Calculated properties

Within DFT-r2SCAN, Ruᵢ in Al1 Ga3 P4 [P4̄3m] (ordered alloy) is found to have a nearest-neighbor Ru-Al distance (charge state +2) of 2.51 Å, a nearest-neighbor Ru-Al distance (charge state +1) of 2.49 Å and a nearest-neighbor Ru-Al distance (charge state 0) of 2.46 Å.